DFT results

| Formula | Space group | Method | Magnetic moment per atom [μ_B/atom] |
|---|---|---|---|
| RbSnAs | P63mc | optB86b-vdW | 0.00 |
| TaMo₂N₃ | P6̄m2 | PBE | 0.00 |
| Li₄MnNH₃ | Pmmn | r²SCAN+rVV10 | 0.00 |
| Li₂(IO₃)₂(O₂) | P1 | r2SCAN | 0.00 |
| TiIF₃ | Cmcm | r²SCAN+D4 | 0.00 |
| Li₂MnO₂ | I2₁2₁2₁ | HSE06 | 0.00 |
| Eu₂SiO₃S | C2/m | r²SCAN+rVV10 | 2.00 |
| Rb₂NaVO₄ | I4̄ | r2SCAN | 0.00 |